DFT results

Formula & Case & Functional & Remark & E$_{b}$(F) at constant q = +1 (vs. free F atom, E$_{b}$ > 0 means bound) [eV] & E$_{b}$(F) at constant q = 0 (vs. free F atom, E$_{b}$ > 0 means bound) [eV] & Detachment energy of fluorine as a free atom when the Fermi level lies at the valence band edge of amorphous Al$_{2}$O$_{3}$ [eV] & Binding energy with respect to atomic F (positive = exothermic binding) at E$_{F}$ = E$_{V}$ + E$_{g}$/2 of amorphous Al$_{2}$O$_{3}$ [eV] \\
\hline
defect complex of an oxygen vacancy and an added fluorine atom near the a-Al$_{2}$O$_{3}$/a-SiO$_{2}$ heterointerface & d$_{int}$ = 1.7 Å (in a-SiO$_{2}$, from interface #1) & HISS & one site in one model; not checked against measurements & 6.93 & 3.11 & 3.25 & 6.50 \\